Calculated properties

Compound & Method & Remark & Valence band lineup (film measured from the substrate) [eV] & Conduction band lineup (film measured from the substrate) [eV] \\
\hline
cubic ZnS(110) on a cubic GaN(110) substrate & r²SCAN+rVV10 with HSE06 band edges & - & 0.34 & 0.74 \\
R-3m KNdS2(10-14) on P-4m2 InGaAs2(100) [zincblende (110)] & r²SCAN+rVV10 with HSE06 band edges & 4f levels left out & -1.69 & 0.83 \\
F-43m AlAs(110) on I-42d CdSiAs2(110) & r²SCAN+rVV10 & not checked against measurements & -0.35 & 0.21 \\
HfS$_{2}$(0001) on a Ba$_{4}$As$_{2}$O(001) substrate & r²SCAN+rVV10 with HSE06 band edges & - & -1.51 & -0.80 \\
Ag$_{3}$AsSe$_{3}$(11$\bar{2}$0) on a SrWO$_{4}$(112) substrate & r²SCAN+rVV10 with HSE06 band edges & - & 3.52 & -1.09 \\
BaAgP(0001) on a SnSe$_{2}$(0001) substrate & r²SCAN+rVV10 with HSE06 band edges & - & 1.14 & 0.60 \\
RbTbS$_{2}$(10$\bar{1}$1) on a Cu$_{2}$MgSiS$_{4}$(110) substrate & r²SCAN+rVV10 with HSE06 band edges & 4f levels left out & -0.49 & -0.47 \\
ZnSnAs$_{2}$(110) on an AgInSe$_{2}$(110) substrate & r²SCAN+rVV10 & not checked against measurements & 0.43 & 0.36 \\